Computed values

With rev-vdW-DF2, we obtain for SSeTi (P3m1) a volume of 20.5 Å³ per atom.